Calculated properties

Crystal & Space group & Case & Functional & Remark & Result \\
\hline
unsupported 6-cation-layer HfO2 (110) slab cleaved from the tetragonal P42/nmc phase & - & 3.6 × 3.6 × 5.2 Å cell setting, -3% equibiaxial strain, adsorbate-free & one-shot HSE06 on r2SCAN+rVV10 orbitals and geometries & not checked against measurements; it may have no barrier to the lower form; only metastable; the k-mesh can miss a band edge & ionisation energy (mean of both faces) 8.72 eV; electron affinity (mean of both faces) 3.21 eV; calculated band gap (counting any surface states) 5.52 eV \\
solid Ga2(C2H7N2)2(Me)4 (C2H7N2 has SMILES CN(C)[NH-]) & - & P-1 molecular crystal with 1 formula unit in the primitive unit cell & rev-vdW-DF2 & - & mean Ga-C bond length 1.977 Å; mean Ga-N bond length 2.043 Å; shortest intermolecular C-H contact 2.89 Å; shortest intermolecular C-C contact 3.48 Å; shortest intermolecular H-H contact 2.36 Å \\
(11-20) slab in vacuum with 10 cation layers cleaved from bulk wurtzite GaN (space group P6_3mc) & - & before adsorption & one-shot HSE06 on r2SCAN+rVV10 orbitals and geometries & not checked against measurements & surface energy (mean of both faces) 1.87 J/m²; energy relative to the bulk wurtzite (P63mc) phase 334.8 meV per cation \\
NiAl & Pm-3m & point defect Pd_Ni & r2SCAN meta-GGA & - & Bader charge of Pd -2.33 e; magnetic moment of Pd 0.0 μB; relaxation volume 5.4 Å³; shortest Pd-Al distance 2.54 Å; shortest Pd-Ni distance 2.87 Å \\
a 4-atom Zn cluster on Si(111), with one H on each top Si atom & - & unreacted with the surface & DFT (PBEsol) & the same calculation in r2SCAN+rVV10 missed its lab check & energy of the heaped or upright form less the flat-lying form -0.32 eV \\
perovskite CaTiO3:La,Al (4 La_Ca + 4 Al_Ti per 8 f.u.) & - & SQS, no configurational averaging, zero stress, space group: P1 & r2SCAN+rVV10 & not checked against measurements & effective coordination number of La 10.1; largest displacement of La from its ideal site 0.13 Å; mean bond length of Ti 1.940 Å; shortest bond of Ti 1.880 Å; effective coordination number of Ti 5.9; largest displacement of Ti from its ideal site 0.08 Å \\
amorphous GaZnO_x (Ga/Zn = 5/1) & - & Ga atom (bonded to 4 O; 3.25 Å from the defect) at an O vacancy holding one H (charge -1; as H on metal; the missing O was bonded to 2 Ga and 1 Zn; nearest metals Ga at 1.2 Å, Ga at 1.8 Å, Zn at 2.5 Å, Ga at 3.3 Å and Ga at 3.3 Å) & LAK on r2SCAN geometries & such values missed their lab check; a learned potential made the glass; metals trap two of the electrons, and in HSE06 such forms are almost never as stable as charge +1 & quadrupole coupling C_Q of ⁷¹Ga 8.9 MHz \\
pristine Ru(0001) & - & band of the in-plane vibration of H bonded to three Ru (the higher in wavenumber of 2 such; one mode per cell) at the reacting site after the step N2H4 → NHNH2* + H* (N2H4 dissociates at a bond to H), lateral cell size 1.0 nm² & DFT (PBEsol) & such values missed their lab check in r2SCAN+rVV10; the product may have lower forms & harmonic wavenumber 837 cm-1 \\
Ge–Si bond cleavage in GeH(SiH3)(OH)-SiH3 (a cluster model of SiGe) by F⁻ in aqueous solution & - & direct mechanism with no adduct intermediate, 3 additional explicit waters, etchant concentration 1 mol/L & ωB97M-V/SMD//B3LYP-D4 & this method missed its lab check; the change with temperature is unreliable; ωB97M-V's barriers for Ge and SiGe are far above those from measured etch rates & Gibbs energy barrier at 80 °C (largest rise from the reactants or any minimum reached first) 147.2 kJ/mol; log10 of the Eyring rate per bond in s⁻¹ (80 °C, 1 mol/L of etchant) -8.9 \\
(131)-oriented TiSi2 surface & Fddd & outer planes as cut: TiSi2/TiSi2/TiSi2/TiSi2 at depths of 0.0/0.6/2.3/2.9 Å, axes: 4.8 × 8.3 × 8.5 Å & optB88-vdW//rev-vdW-DF2 & not checked against measurements; in this method the crystal is unstable against its neighbouring phases & surface energy 1.81 J/m² \\
Pt2Te3 & R-3m & r2SCAN-relaxed structure & r2SCAN + Boltzmann transport with a constant mean free path & not checked against measurements; without dispersion, so weakly bound layers or chains may lie too far apart & transverse orbital magnetoresistance Δρ/ρ (averaged over three axes, with field times mean free path at 100 T nm) 2.2 %; transverse orbital magnetoresistance Δρ/ρ (averaged over three axes, with field times mean free path at 1000 T nm) 71 %; longitudinal orbital magnetoresistance Δρ/ρ (averaged over three axes, with field times mean free path at 100 T nm) 2.5 %; longitudinal orbital magnetoresistance Δρ/ρ (averaged over three axes, with field times mean free path at 1000 T nm) 65 % \\
SiH2Cl2 adsorbed on Si-terminated IrSi(011) (axes b < a < c) & - & - & rev-vdW-DF2 & some starts fell apart, so it may be short-lived & zero-point energy change on adsorption -0.01 eV; net Bader charge on the adsorbate 0.00 e; work function change on adsorption (one adsorbate per 1.57 nm²) -0.19 eV; highest harmonic wavenumber of the adsorbate 2193 cm-1 \\
gaseous In(OAc)2 & - & name: bis(acetato)indium & ωB97M-V without VV10//ωB97X-D3(BJ) & - & dipole moment 0.60 D \\
Au(H2O)2+ + C2H2N3- = Au(C2H3N3)(OH) + H2O (aqueous) & - & ligand, in any protonation state: 1,2,4-triazole & PBE0-D3(BJ)/SMD//B3LYP-D4 with no outer waters & the same calculation in ωB97M-V/SMD missed its lab check; the method's mean absolute error on like measurements is 8.8 log units & log10 of the binding constant at 25 °C 23.0 \\
IrAl & Pm-3m & free-standing 0.44 nm diameter [111] nanowire, 6 atoms per repeat, as Al3Ir3 & PBEsol on rescaled r2SCAN geometries & this method missed its lab check on elements' work functions & work function 4.80 eV \\
In-Ga-Zn oxide (amorphous, 5:1:6 metal atomic ratio) & - & Zn atom (neighbours O at 1.92, 1.98 and 1.99 Å; H at 1.71 Å; nearest metal Zn at 3.01 Å; 1.71 Å from the defect) at an O vacancy holding two H (charge +1; as two H on metals; the missing O was bonded to 4 Zn; nearest metals Zn at 1.8 Å, Zn at 1.9 Å, Zn at 1.9 Å, Zn at 2.1 Å and Ga at 3.5 Å) & LAK on r2SCAN geometries & a learned potential made the glass; the structure isn't a minimum in HSE06; this form is never the stable one in HSE06 & net s spin on the atom (in its PAW sphere) 0.004 electrons; net p spin on the atom (in its PAW sphere) 0.013 electrons; net d spin on the atom (in its PAW sphere) 0.022 electrons \\
(2×1) phase of H-covered Ge(001) & - & reaction GaCl3(g) + H* → GaCl2* + HCl(g) (exchange with a surface group; the two bonds swap partners) at a surface Ge atom, 2.56 nm² slab cell & rev-vdW-DF2//r2SCAN+rVV10 & not checked against measurements & adsorption energy before reaction (negative if bound) -0.73 eV; reaction energy (from the separated reactants to the separated products) -0.08 eV; reaction energy (from the separated reactants to the adsorbed products, before desorption) -0.41 eV; desorption energy of the gaseous product 0.33 eV \\
InGaZnO4 & P2/m & N_O-W_In pair, Ga and Zn ordered in rows, charge +2, on the In site with 6 O at 2.17 to 2.23 Å and the O site with 1 Ga at 1.94 Å and 3 In at 2.21 to 2.23 Å, atom: O with 1 W at 1.96 Å, 1 Zn at 2.09 Å and 2 In at 2.27 to 2.31 Å, 2.0 Å from the defect & PBEsol ΔSCF on r2SCAN geometries & such values missed their lab check & core-level O 1s binding-energy shift (relative to the same site in the perfect crystal) 1.12 eV; core-level O 1s binding-energy shift (relative to the mean over O's sites in the perfect crystal) 0.89 eV \\
pristine W(110) & - & C6H6 adsorbed, lateral cell area: 1.13 nm² & r2SCAN+rVV10 & - & shortest distance from the molecule's C to the surface's W 2.18 Å; elongation of the molecule's most stretched C-C bond on adsorption 5 %; net Bader charge of the adsorbed molecule -1.08 e \\
tetragonal (P42/nmc) HfO2 with Sr on 3.12% of the cation sites and compensating vacancies on 1.56% of the O sites & - & clamped to the polar phase's (111) plane at +2% biaxial strain, in its own lowest orientation, one quasi-random Hf31SrO63 cell & r2SCAN meta-GGA & the same calculation in r2SCAN+rVV10 missed its lab check; the tetragonal cell is distorted, and is tetragonal only on average & energy relative to the polar Pca21 film 19.5 meV per formula unit \\
t-phase HfO2 (P42/nmc) with 3.12% Ca (cation-site basis) and 1.56% compensating O vacancies (O-site basis) & - & Hf31CaO63 SQS supercell, one configuration, matched to the polar phase's (111) plane at -1% biaxial strain, own lowest-energy orientation & r2SCAN+rVV10 & the tetragonal cell is distorted, and is tetragonal only on average & volume per cation site 33.06 Å³; mean in-plane stress (positive if tensile) -1.3 GPa \\
pristine Ir(111) surface & - & reaction F* + SiF3* → SiF4 (ligand's removal by a reducing agent's fragment; following SiF4 → SiF3* + F*; the grafted Si is bonded to one Ir of the surface), 1.02 nm² slab cell & r2SCAN+rVV10 & - & zero-point correction to the activation barrier 0.00 eV; zero-point correction to the reaction energy (to the separated products) 0.02 eV \\
In-Ga-Zn oxide (amorphous, 4:1:1 metal atomic ratio) & - & O atom (bonded to 3 In and 1 Ga; 2.99 Å from the defect) at an O vacancy holding one H (charge +1; as H on metal; the missing O was bonded to 3 In and 1 Ga; nearest metals In at 2.2 Å, In at 2.3 Å, Zn at 2.8 Å, In at 2.8 Å and Ga at 3.3 Å) & r2SCAN meta-GGA & not checked against measurements; a learned potential made the glass; without the cell's charged background, about 0.2 eV higher per unit of positive charge; with the core hole its sign may differ & initial-state O 1s binding-energy shift (relative to its element's mean in the defect-free film) 0.87 eV; initial-state O 1s binding-energy shift (relative to the same atom without the defect) 0.12 eV \\
C16 CuAl2 & - & vanadium atom occupying an aluminum lattice site & r2SCAN meta-GGA & not checked against measurements & relaxation volume -1.3 Å³; local moment on the solute 2.2 μB; change in the total moment from the defect 2.4 μB; slope of the formation energy with tensile biaxial strain in the (001) plane -8 meV/%; slope of the formation energy with tensile strain under uniaxial stress along [100] -3 meV/% \\
alpha-quartz SiO2 & - & point defect N_i, net spin moment: 1 μB for charge -2, 0 μB for charge -3, metastable defect configuration for charge -2 & r2SCAN + one-dimensional multiphonon theory with HSE06 coupling & one charge is never the lowest (negative U); an unsure charge correction; one vibration describes it poorly; the repulsion is overstated; such values missed their lab check badly, and real capture can be far faster & direct multiphonon capture cross-section at 300 K (electron capture at charge -2) 2.5e-23 cm² \\
gaseous BMe(OMe)2 & - & - & PBE0-D3(BJ) & - & dipole moment 1.39 D; HOMO energy -8.13 eV; calculated HOMO-LUMO gap 7.94 eV; zero-point energy 333.3 kJ/mol; standard entropy at 298 K 369 J/(mol K); harmonic wavenumber of the strongest infrared band 1376 cm-1 \\
the gas-phase dissociation AlMe2(OAc)⁺ → AlMe(OAc)⁺ + CH3 & - & - & ωB97M-V//ωB97X-D3(BJ) & not checked against measurements & dissociation energy at 0 K 0.77 eV \\
SiF(ads) on NiSi(111), mixed Ni–Si termination & - & simulation cell of 1.16 nm² in the surface plane & r2SCAN+rVV10//rev-vdW-DF2 & not checked against measurements; lies above a mixture of thinner and denser layers in rev-vdW-DF2 & mean formation energy per adsorbate (5.2 per nm², against HF(g), SiH4(g) and H2(g)) -1.69 eV \\
In-Ga-Zn oxide (amorphous, 1:3:2 metal atomic ratio) & - & Zn atom (bonded to 4 O at 1.97 to 2.03 Å), defect-free, melt-quenched sample 7 & LAK on r2SCAN geometries & such values missed their lab check; a learned potential made the glass & quadrupole coupling C_Q of ⁶⁷Zn 44.0 MHz \\
isolated neutral Te–I atom pair & - & lowest-lying state found, measured from the free-atom dissociation limit & scalar-relativistic ωB97M-V & not checked against measurements & interaction energy (0.35 Å apart) 9914.4 eV; interaction energy (0.4 Å apart) 6962.6 eV; interaction energy (0.45 Å apart) 5019.0 eV; interaction energy (0.5 Å apart) 3711.1 eV; interaction energy (0.6 Å apart) 2084.9 eV; interaction energy (0.7 Å apart) 1242.4 eV \\
aqueous reaction in which the ClO⁻ anion oxidizes the silicon–germanium bond of the SiGe model cluster SiH2(GeH3)-GeH3 & - & concerted oxidation pathway, an alternative to the lowest one located, 3 additional explicit waters, etchant concentration 1 mol/L & r2SCAN-D4/SMD//B3LYP-D4 & this method missed its lab check; ωB97M-V's barriers for Ge and SiGe are far above those from measured etch rates & Gibbs energy barrier at 25 °C (largest rise from the reactants or any minimum reached first) 36.5 kJ/mol \\
the aqueous cleavage of the Si-O bond of Si(OH)3-OCH3 (a cluster model of deposited SiO2) by acid hydrolysis with H3O⁺ & - & 3 further explicit waters, etchant at 1 mol/L, associative path & ωB97M-V/SMD//B3LYP-D4 & this method missed its lab check; probably too high, as the hydronium must stay beside the bond & Gibbs energy barrier at 25 °C (largest rise from the reactants or any minimum reached first) 67.1 kJ/mol; log10 of the Eyring rate per bond in s⁻¹ (25 °C, 1 mol/L of etchant) 1.0; log10 of the second-order Eyring rate constant per bond in L mol⁻¹ s⁻¹ (25 °C, dilute limit) 1.0 \\